First-principles data

Calculations on tetragonal Al₂GeO in I-42d with HSE06 hybrid DFT yield a D(E) averaged from about 0.2 eV below to about 0.2 eV above EF of 0.031 states/eV per atom.
Calculations on Pt2NiCuAl6 in P3m1 (on the lattice of Pt2NiAgAl6) with optB88-vdW yield a D(E) averaged from about 0.2 eV below to about 0.2 eV above EF of 0.203 states/eV per atom.
With HSE06 hybrid DFT, we obtain for cubic TiTaFePt in F-43m (remark: doubtful) a D(E) averaged from about 0.2 eV below to about 0.2 eV above EF of 0.690 states/eV per atom, a spin polarization near EF of -29.17 % and a largest on-site spin moment of 2.643 μB.
Calculations on Mg6Pd2AlGa in Pmm2 (+1% uniaxial strain along [010]) with LAK yield a D(E) averaged from about 0.2 eV below to about 0.2 eV above EF of 0.331 states/eV per atom.
With DFT (PBEsol), we obtain for orthorhombic Ti₃Nb in Pmmn a D(E) averaged from about 0.2 eV below to about 0.2 eV above EF of 1.288 states/eV per atom.
Calculations on orthorhombic Ni₃Au₃Ga₂ in Pmmm with r2SCAN+rVV10 yield a D(E) averaged from about 0.2 eV below to about 0.2 eV above EF of 0.438 states/eV per atom.
With AM05, we obtain for orthorhombic AgCuAu₂Sn₂ in Immm (+2% uniaxial strain along [100], other dimensions held) a D(E) averaged from about 0.2 eV below to about 0.2 eV above EF of 0.349 states/eV per atom, a ΔE vs. the undeformed cell of 2.887 meV per atom and a uniaxial normal stress (compression negative) of 2.188 GPa.
Calculations on orthorhombic Sc₂Ni₃ in Cmce with DFT-LDA yield a D(E) averaged from about 0.2 eV below to about 0.2 eV above EF of 0.749 states/eV per atom.